Simulation summary

r2SCAN meta-GGA predicts that Mg7Ga2Al2 (space group P-1) has a gallium electric field gradient (Vzz) of 2.88 ×10²¹ V/m², an asymmetry parameter of the electric field gradient at Ga of 0.12, a size of the Ga NMR quadrupolar coupling CQ of 11.9 MHz, a highest nuclear quadrupole resonance frequency of gallium of 5.96 MHz, an aluminum electric field gradient (Vzz) of 1.41 ×10²¹ V/m² and an asymmetry parameter of the electric field gradient at Al of 0.46.
r2SCAN meta-GGA gives AlCa₂ (space group C2/m) an aluminum electric field gradient (Vzz) of -0.79 ×10²¹ V/m², an asymmetry parameter of the electric field gradient at Al of 0.97, a size of the Al NMR quadrupolar coupling CQ of 2.79 MHz and a highest nuclear quadrupole resonance frequency of aluminum of 0.740 MHz.
r2SCAN meta-GGA predicts that Ge₂Nb₂Y (space group I4/mmm) has an yttrium electric field gradient (Vzz) of -5.98 ×10²¹ V/m², an asymmetry parameter of the electric field gradient at Y of 0.00, a niobium electric field gradient (Vzz) of 3.31 ×10²¹ V/m², an asymmetry parameter of the electric field gradient at Nb of 0.00, a size of the Nb NMR quadrupolar coupling CQ of 25.6 MHz and a highest nuclear quadrupole resonance frequency of niobium of 4.27 MHz.
r2SCAN meta-GGA predicts that Dion–Jacobson layered perovskite Ca₂Nb₃O₁₀Rb has a rubidium electric field gradient (Vzz) of 1.88 ×10²¹ V/m², an asymmetry parameter of the electric field gradient at Rb of 0.00, a size of the Rb NMR quadrupolar coupling CQ of 6.07 MHz, a highest nuclear quadrupole resonance frequency of rubidium of 3.04 MHz, a calcium electric field gradient (Vzz) of 1.01 ×10²¹ V/m² and an asymmetry parameter of the electric field gradient at Ca of 0.00.
r2SCAN+rVV10 predicts that C6H6Cl2KNO3S (space group P21/c) has a potassium electric field gradient (Vzz) of 0.59 ×10²¹ V/m², an asymmetry parameter of the electric field gradient at K of 0.78, a size of the K NMR quadrupolar coupling CQ of 0.859 MHz, a highest nuclear quadrupole resonance frequency of potassium of 0.471 MHz, a nitrogen electric field gradient (Vzz) of 13.0 ×10²¹ V/m² and an asymmetry parameter of the electric field gradient at N of 0.92.
r2SCAN+rVV10 gives (H3O)NO3 (space group Pna21) a nitrogen electric field gradient (Vzz) of -0.40 ×10²¹ V/m², an asymmetry parameter of the electric field gradient at N of 0.07, a size of the N NMR quadrupolar coupling CQ of 0.198 MHz and a highest nuclear quadrupole resonance frequency of nitrogen of 0.152 MHz.
r2SCAN meta-GGA gives Ca₂GePt₃Si₄ (space group P4̄m2) a calcium electric field gradient (Vzz) of 1.29 ×10²¹ V/m², an asymmetry parameter of the electric field gradient at Ca of 0.70, a size of the Ca NMR quadrupolar coupling CQ of 1.27 MHz, a highest nuclear quadrupole resonance frequency of calcium of 0.259 MHz, a germanium electric field gradient (Vzz) of -14.0 ×10²¹ V/m² and an asymmetry parameter of the electric field gradient at Ge of 0.00.
r2SCAN meta-GGA gives CuSiTa₂ (space group Amm2) a copper electric field gradient (Vzz) of 1.47 ×10²¹ V/m², an asymmetry parameter of the electric field gradient at Cu of 0.11, a size of the Cu NMR quadrupolar coupling CQ of 7.80 MHz, a highest nuclear quadrupole resonance frequency of copper of 3.91 MHz, a silicon electric field gradient (Vzz) of 0.76 ×10²¹ V/m² and an asymmetry parameter of the electric field gradient at Si of 0.50.
r2SCAN meta-GGA predicts that As₄Cu₂Hf₂Pd₂Zr (space group Pm) has a zirconium electric field gradient (Vzz) of -1.88 ×10²¹ V/m², an asymmetry parameter of the electric field gradient at Zr of 0.30, a size of the Zr NMR quadrupolar coupling CQ of 8.02 MHz and a highest nuclear quadrupole resonance frequency of zirconium of 2.37 MHz.
r2SCAN+U gives MnO₂₄P₆Zr₄ (space group R3̄) a manganese electric field gradient (Vzz) of -3.49 ×10²¹ V/m², an asymmetry parameter of the electric field gradient at Mn of 0.00, a size of the Mn NMR quadrupolar coupling CQ of 27.8 MHz, a highest nuclear quadrupole resonance frequency of manganese of 8.35 MHz, a phosphorus electric field gradient (Vzz) of -1.59 ×10²¹ V/m² and an asymmetry parameter of the electric field gradient at P of 0.51.
r2SCAN meta-GGA predicts that GeYZr (space group P4/nmm) has an yttrium electric field gradient (Vzz) of -4.41 ×10²¹ V/m², an asymmetry parameter of the electric field gradient at Y of 0.00, a zirconium electric field gradient (Vzz) of -2.42 ×10²¹ V/m², an asymmetry parameter of the electric field gradient at Zr of 0.00, a size of the Zr NMR quadrupolar coupling CQ of 10.3 MHz and a highest nuclear quadrupole resonance frequency of zirconium of 3.08 MHz.
r2SCAN+rVV10 predicts that C₇H₅N (space group C2/c) has a nitrogen electric field gradient (Vzz) of -9.40 ×10²¹ V/m², an asymmetry parameter of the electric field gradient at N of 0.31, a size of the N NMR quadrupolar coupling CQ of 4.65 MHz and a highest nuclear quadrupole resonance frequency of nitrogen of 3.84 MHz.
r2SCAN meta-GGA gives CrVW (space group Cmcm) a vanadium electric field gradient (Vzz) of -0.48 ×10²¹ V/m², an asymmetry parameter of the electric field gradient at V of 0.42, a size of the V NMR quadrupolar coupling CQ of 0.607 MHz, a highest nuclear quadrupole resonance frequency of vanadium of 0.128 MHz, a tungsten electric field gradient (Vzz) of -3.33 ×10²¹ V/m² and an asymmetry parameter of the electric field gradient at W of 0.45.
r2SCAN+U predicts that Ca₂MnO₄ (space group I4/mmm) has a calcium electric field gradient (Vzz) of -2.23 ×10²¹ V/m², an asymmetry parameter of the electric field gradient at Ca of 0.00, a size of the Ca NMR quadrupolar coupling CQ of 2.20 MHz, a highest nuclear quadrupole resonance frequency of calcium of 0.471 MHz, a manganese electric field gradient (Vzz) of -1.75 ×10²¹ V/m² and an asymmetry parameter of the electric field gradient at Mn of 0.01.
r2SCAN meta-GGA predicts that Al₃GaSr (space group I4mm) has a strontium electric field gradient (Vzz) of 1.85 ×10²¹ V/m², an asymmetry parameter of the electric field gradient at Sr of 0.00, a size of the Sr NMR quadrupolar coupling CQ of 13.6 MHz, a highest nuclear quadrupole resonance frequency of strontium of 2.27 MHz, a gallium electric field gradient (Vzz) of -0.83 ×10²¹ V/m² and an asymmetry parameter of the electric field gradient at Ga of 0.00.
r2SCAN meta-GGA gives Al₃FeHf₂ (space group R3̄m) an aluminum electric field gradient (Vzz) of -1.47 ×10²¹ V/m², an asymmetry parameter of the electric field gradient at Al of 0.28, a size of the Al NMR quadrupolar coupling CQ of 5.22 MHz and a highest nuclear quadrupole resonance frequency of aluminum of 1.54 MHz.
r2SCAN meta-GGA predicts that Ir₂SiY₂ (space group C2/c) has an yttrium electric field gradient (Vzz) of 9.21 ×10²¹ V/m², an asymmetry parameter of the electric field gradient at Y of 0.90, a silicon electric field gradient (Vzz) of -2.77 ×10²¹ V/m² and an asymmetry parameter of the electric field gradient at Si of 0.23.
r2SCAN+rVV10 predicts that C6H4Br2S (space group P21/c) has a sulfur electric field gradient (Vzz) of 16.4 ×10²¹ V/m², an asymmetry parameter of the electric field gradient at S of 0.48, a size of the S NMR quadrupolar coupling CQ of 27.6 MHz and a highest nuclear quadrupole resonance frequency of sulfur of 14.3 MHz.
r2SCAN meta-GGA gives InO₄Sb (space group P2₁/c) an indium electric field gradient (Vzz) of 11.4 ×10²¹ V/m², an asymmetry parameter of the electric field gradient at In of 0.48, a size of the In NMR quadrupolar coupling CQ of 213 MHz, a highest nuclear quadrupole resonance frequency of indium of 34.8 MHz, an antimony electric field gradient (Vzz) of -12.5 ×10²¹ V/m² and an asymmetry parameter of the electric field gradient at Sb of 0.26.
r2SCAN meta-GGA gives Cu₄Pr₃Sn₄ (space group Immm) a copper electric field gradient (Vzz) of -1.70 ×10²¹ V/m², an asymmetry parameter of the electric field gradient at Cu of 0.66, a size of the Cu NMR quadrupolar coupling CQ of 9.06 MHz and a highest nuclear quadrupole resonance frequency of copper of 4.85 MHz.
r2SCAN+U gives Ca₂O₆PuSc (space group P2₁/c) a calcium electric field gradient (Vzz) of -2.76 ×10²¹ V/m², an asymmetry parameter of the electric field gradient at Ca of 0.57, a size of the Ca NMR quadrupolar coupling CQ of 2.73 MHz, a highest nuclear quadrupole resonance frequency of calcium of 0.564 MHz, a scandium electric field gradient (Vzz) of 1.07 ×10²¹ V/m² and an asymmetry parameter of the electric field gradient at Sc of 0.46.
r2SCAN meta-GGA gives COSc₄ (space group Imma) a carbon electric field gradient (Vzz) of -0.57 ×10²¹ V/m², an asymmetry parameter of the electric field gradient at C of 0.38, an oxygen electric field gradient (Vzz) of -1.03 ×10²¹ V/m², an asymmetry parameter of the electric field gradient at O of 0.71, a size of the O NMR quadrupolar coupling CQ of 0.640 MHz and a highest nuclear quadrupole resonance frequency of oxygen of 0.178 MHz.
r2SCAN meta-GGA gives C₂N₂OY₆ (space group C2/m) a nitrogen electric field gradient (Vzz) of -0.74 ×10²¹ V/m², an asymmetry parameter of the electric field gradient at N of 0.26, a size of the N NMR quadrupolar coupling CQ of 0.367 MHz and a highest nuclear quadrupole resonance frequency of nitrogen of 0.299 MHz.
r2SCAN meta-GGA predicts that Ag₂Ga₅Mg₄ (space group P2/m) has a silver electric field gradient (Vzz) of 5.72 ×10²¹ V/m² and an asymmetry parameter of the electric field gradient at Ag of 0.23.
r2SCAN meta-GGA gives AlSn₃Zr₁₂ (space group P4/mmm) an aluminum electric field gradient (Vzz) of -0.36 ×10²¹ V/m², an asymmetry parameter of the electric field gradient at Al of 0.00, a size of the Al NMR quadrupolar coupling CQ of 1.28 MHz and a highest nuclear quadrupole resonance frequency of aluminum of 0.384 MHz.
r2SCAN+rVV10 gives C₁₀H₁₈P₂Sn (space group C2/c) a tin electric field gradient (Vzz) of 0.41 ×10²¹ V/m², an asymmetry parameter of the electric field gradient at Sn of 0.09, a phosphorus electric field gradient (Vzz) of -8.74 ×10²¹ V/m² and an asymmetry parameter of the electric field gradient at P of 0.29.
r2SCAN meta-GGA gives CNb₃Si (space group Cmcm) a silicon electric field gradient (Vzz) of -0.69 ×10²¹ V/m², an asymmetry parameter of the electric field gradient at Si of 0.95, a carbon electric field gradient (Vzz) of -0.94 ×10²¹ V/m² and an asymmetry parameter of the electric field gradient at C of 0.45.
r2SCAN meta-GGA predicts that B₄TiW (space group Immm) has a boron electric field gradient (Vzz) of 0.31 ×10²¹ V/m², an asymmetry parameter of the electric field gradient at B of 0.81, a size of the B NMR quadrupolar coupling CQ of 0.308 MHz and a highest nuclear quadrupole resonance frequency of boron of 0.170 MHz.
r2SCAN+rVV10 gives C13H9CdN5S5 (space group P-1) a cadmium electric field gradient (Vzz) of 3.08 ×10²¹ V/m² and an asymmetry parameter of the electric field gradient at Cd of 0.52.
r2SCAN meta-GGA gives Sc2Ru4Al3 (space group P-3m1) a scandium electric field gradient (Vzz) of 2.02 ×10²¹ V/m², an asymmetry parameter of the electric field gradient at Sc of 0.01, a size of the Sc NMR quadrupolar coupling CQ of 10.7 MHz and a highest nuclear quadrupole resonance frequency of scandium of 2.30 MHz.
r2SCAN+rVV10 predicts that BClH₅N (space group Cmc2₁) has a nitrogen electric field gradient (Vzz) of -2.66 ×10²¹ V/m², an asymmetry parameter of the electric field gradient at N of 0.06, a size of the N NMR quadrupolar coupling CQ of 1.31 MHz, a highest nuclear quadrupole resonance frequency of nitrogen of 1.01 MHz, a boron electric field gradient (Vzz) of -2.26 ×10²¹ V/m² and an asymmetry parameter of the electric field gradient at B of 0.97.
r2SCAN meta-GGA predicts that FeIrNiRh (space group Pmm2) has an iron electric field gradient (Vzz) of -1.69 ×10²¹ V/m², an asymmetry parameter of the electric field gradient at Fe of 0.44, a nickel electric field gradient (Vzz) of -1.50 ×10²¹ V/m², an asymmetry parameter of the electric field gradient at Ni of 0.62, a size of the Ni NMR quadrupolar coupling CQ of 5.89 MHz and a highest nuclear quadrupole resonance frequency of nickel of 3.13 MHz.